Simulation summary

Crystal & Symmetry & System & Method & Remark & Result \\
\hline
one Au atom on free-standing monolayer 1H-WS2 with a vacancy of one W and three of its S neighbours (cut from the upper face) & - & - & RPBE on r2SCAN+rVV10 geometries & not checked against measurements; leaving the opening costs more & permeation barrier across the sheet, referenced to the lowest-energy site 0.59 eV \\
amorphous indium-gallium oxide (3:1 In:Ga) & - & O atom (bonded to 3 In at 2.08 to 2.24 Å), melt-quench model no. 1, without defects & HSE06 on r2SCAN geometries & such values missed their lab check; a learned potential made the glass & electric quadrupole coupling constant C_Q of the O-17 nucleus -4.14 MHz \\
amorphous HfO$_2$ with 6.7 OH groups/nm² & - & surface Hf atom (bonded to 6 O, and to O of the adsorbate; 3.0 Å below the adsorbate-free surface's top heavy atom) beside intact adsorbed MeOH, θ = 0.84 nm⁻² & r2SCAN ΔSCF on r2SCAN+rVV10 geometries & its lab check passed, but had no case like this; one small patch, and a learned potential made the glass; less sure for a transition metal in a compound & E$_B$(Hf 4f7/2) − E$_B$(substrate Hf 4f7/2) 0.40 eV; Hf 4f7/2 core-level shift excluding final-state screening, relative to the same line of the substrate 0.25 eV; final-state (screening) contribution to the Hf 4f7/2 binding energy shift from the substrate line 0.15 eV \\
the gas-phase protolysis BBr3 + N2H4 → BBr2NHNH2 + HBr & - & - & PW6B95-D3(BJ)//ωB97X-D3(BJ) & the same calculation in ωB97M-V missed its lab check on activation energies & activation enthalpy at 298 K relative to the separated reactants on the singlet surface -15.7 kJ/mol \\
monoclinic indium gallium zinc oxide & P2/m, monoclinic & complex of an aluminum atom occupying a zinc lattice site and interstitial oxygen, Ga and Zn ordered in rows, charge 0, spin 1/2, about C1 symmetry, nucleus: Ga with 4 O at 1.82 to 1.91 Å, 3.43 Å from the atom with the most spin & DFT-HSE06 & this charge is never the stable one; the isotropic part lacks core polarization & isotropic hyperfine parameter a(⁶⁹Ga) -41.0 MHz; Ga-69 dipolar hyperfine constant A$_{dip}$ (A∥ = A$_{iso}$ + 2A_dip) 3.30 MHz \\
gas-phase reaction Al(N(CH3)2)2(acac) → Al(N(CH3)2)(acac) + N(CH3)2 & - & acac: acetylacetonate & a collision-limit estimate on r2SCAN-D4//PBE0-D3(BJ) with Lindemann falloff & not checked against measurements & log10 of the upper limit to the rate constant in s⁻¹ at 300 °C in 100 Pa of N$_2$ -11.1 \\
gas-phase abstraction reaction of Ga(C$_2$H$_5$)$_3$ with OH to give Ga(C$_2$H$_4$)(C$_2$H$_5$)$_2$ and H$_2$O & - & - & PW6B95-D3(BJ)//ωB97X-D3(BJ) & the same calculation in ωB97M-V missed its lab check on activation energies; the saddle lies below the separated products & enthalpy of activation at 298 K (doublet pathway, from separated reactants) -125.3 kJ/mol \\
amorphous SiO$_2$ with 4.1 OH/nm² & - & tetrakis(dimethylamido)molybdenum adsorbed, 1.45 nm² periodic slab model & r2SCAN+rVV10 & one patch of a glass that a learned potential made; the slab has a lower form & change in the cell's dipole moment on adsorption (positive if its positive end points outward) 0.68 e Å; vibrational zero-point term in the adsorption energy 0.06 eV; adsorption entropy ΔS$_{ads}$ at 250 °C and 1 bar, harmonic approximation -224 J/(mol K) \\
amorphous indium-zinc oxide (1:3 In:Zn) & - & O atom (bonded to 2 In and 3 Zn; 2.82 Å from the defect) at interstitial H (charge -1; as H on metal; nearest metals Zn at 1.8 Å, Zn at 1.9 Å, In at 2.1 Å, Zn at 2.9 Å and Zn at 3.0 Å) & LAK on r2SCAN geometries & such values missed their lab check; a learned potential made the glass; usually not the lowest form at this charge; the sign means little, as η is near 1 & electric quadrupole coupling constant C_Q of the O-17 nucleus 1.89 MHz \\
first-order saddle point on the gas-phase ligand-exchange pathway from SiBr$_4$ + SiH$_2$Cl$_2$ to SiBr$_3$Cl + SiH$_2$BrCl & - & on the singlet potential energy surface & ωB97X-D3(BJ) & - & breaking Si–Br bond length 2.32 Å; bond order (Mayer) of the Si–Br bond undergoing cleavage 0.88; breaking Si–Cl bond length 2.32 Å; bond order (Mayer) of the Si–Cl bond undergoing cleavage 0.69; interatomic distance R(Si-Cl) of the incipient bond 2.60 Å; Mayer bond order (MBO) of the Si–Cl bond being formed 0.44 \\
hexagonal titanium silicocarbide & P6$_3$/mmc, hexagonal & ruthenium diffusion via vacancies, substituting for Si, as a complex with a vacant Si site & RPBE on r2SCAN geometries & not checked against measurements; a lower path may be missing; activation energies built on it missed their lab check & activation energy for migration within the (001) plane 0.74 eV; highest saddle-point energy for solute jumps, relative to the most stable solute–vacancy pair 0.50 eV \\
orthorhombic Sr$_2$Pt$_2$Cd & Immm, orthorhombic & crystal structure from r²SCAN, cell edges a, b, c in order of increasing length & DFT-HSE06 & - & a-axis ρ₀λ figure of merit in the constant-mean-free-path approximation 13.1 ×10⁻¹⁶ Ω m²; b-axis ρ₀λ figure of merit in the constant-mean-free-path approximation 15.1 ×10⁻¹⁶ Ω m²; ρλ along the c axis at constant λ 23.6 ×10⁻¹⁶ Ω m²; resistivity-mean free path product ρλ in the constant-λ approximation (from the orientationally averaged conductivity) 16.2 ×10⁻¹⁶ Ω m² \\